r2SCAN+rVV10 gives beta-PtI₂ an intralayer electron effective mass of 0.67 m0, a DOS effective mass m_d* of the conduction band of 3.0 m0, a CB effective density of states at 300 K of 1.3e+20 cm⁻³, a splitting between the lowest and second-lowest conduction bands of 0.00 eV, a m_h of 2.1 m0 and an in-plane effective mass of holes of 2.2 m0.
r2SCAN+rVV10 predicts that PbGa₂I₂Br₂ (#12) has an intralayer electron effective mass of 0.41 m0, a DOS effective mass m_d* of the conduction band of 0.61 m0, a CB effective density of states at 300 K of 1.2e+19 cm⁻³, a splitting between the lowest and second-lowest conduction bands of 0.60 eV, a m_h of 0.88 m0 and an in-plane effective mass of holes of 0.94 m0.
r2SCAN+rVV10 gives C15H12N6O3Zn (P-1) an intralayer electron effective mass of 11 m0, a DOS effective mass m_d* of the conduction band of 9.0 m0, a CB effective density of states at 300 K of 6.7e+20 cm⁻³, a splitting between the lowest and second-lowest conduction bands of 0.06 eV, a m_h of 4.3 m0 and an in-plane effective mass of holes of 3.2 m0.
r2SCAN+rVV10 predicts that YAsSe₄ (#2) has an intralayer electron effective mass of 0.52 m0, a DOS effective mass m_d* of the conduction band of 1.3 m0, a CB effective density of states at 300 K of 3.7e+19 cm⁻³, a splitting between the lowest and second-lowest conduction bands of 0.59 eV, a m_h of 1.5 m0 and an in-plane effective mass of holes of 1.1 m0.
r2SCAN+rVV10 gives LiTl2CuS2 (Ibam) an intralayer electron effective mass of 0.30 m0, a DOS effective mass m_d* of the conduction band of 0.64 m0, a CB effective density of states at 300 K of 1.3e+19 cm⁻³, a splitting between the lowest and second-lowest conduction bands of 0.67 eV, a m_h of 0.67 m0 and an in-plane effective mass of holes of 0.58 m0.
r2SCAN+rVV10 predicts that LiPaBr4 (C2/m) has an intralayer electron effective mass of 1.2 m0, a DOS effective mass m_d* of the conduction band of 2.1 m0, a CB effective density of states at 300 K of 7.8e+19 cm⁻³, a CB1–CB2 separation within the CBM spin channel of 0.22 eV, an energy of the opposite-spin conduction band minimum above the CBM of 0.26 eV and a m_h of 4.0 m0.
r2SCAN+rVV10 gives Hg2TeBr3 (P21/c) an intralayer electron effective mass of 0.75 m0, a DOS effective mass m_d* of the conduction band of 1.9 m0, a CB effective density of states at 300 K of 6.4e+19 cm⁻³, a splitting between the lowest and second-lowest conduction bands of 0.00 eV, a m_h of 2.1 m0 and an in-plane effective mass of holes of 2.8 m0.
r2SCAN+rVV10 gives CuBrCl (#36) an intralayer electron effective mass of 10 m0, a DOS effective mass m_d* of the conduction band of 11 m0, a CB effective density of states at 300 K of 8.7e+20 cm⁻³, a CB1–CB2 separation within the CBM spin channel of 0.00 eV, a m_h of 4.9 m0 and an in-plane effective mass of holes of 5.8 m0.
r2SCAN+rVV10 predicts that GeHSe (#71) has an intralayer electron effective mass of 0.14 m0, a DOS effective mass m_d* of the conduction band of 0.85 m0, a CB effective density of states at 300 K of 2e+19 cm⁻³, a splitting between the lowest and second-lowest conduction bands of 0.05 eV, a m_h of 0.13 m0 and an in-plane effective mass of holes of 0.084 m0.
r2SCAN+rVV10 predicts that MgPaI₆ (#12) has an intralayer electron effective mass of 6.7 m0, a DOS effective mass m_d* of the conduction band of 9.4 m0, a CB effective density of states at 300 K of 7.2e+20 cm⁻³, a CB1–CB2 separation within the CBM spin channel of 0.00 eV, an energy of the opposite-spin conduction band minimum above the CBM of 0.53 eV and an effective hole mass for density of states calculations of 22 m0.
r2SCAN+rVV10 gives Bi₂CuF₁₂ (#2) an intralayer electron effective mass of 2.4 m0, a DOS effective mass m_d* of the conduction band of 3.8 m0, a CB effective density of states at 300 K of 1.9e+20 cm⁻³, a CB1–CB2 separation within the CBM spin channel of 0.62 eV, an energy of the opposite-spin conduction band minimum above the CBM of 0.10 eV and a m_h of 5.5 m0.
r2SCAN+rVV10 predicts that Bi2AlS4Br (C2/m) has an intralayer electron effective mass of 0.39 m0, a DOS effective mass m_d* of the conduction band of 0.94 m0, a CB effective density of states at 300 K of 2.3e+19 cm⁻³, a splitting between the lowest and second-lowest conduction bands of 0.43 eV, a m_h of 0.81 m0 and an in-plane effective mass of holes of 0.58 m0.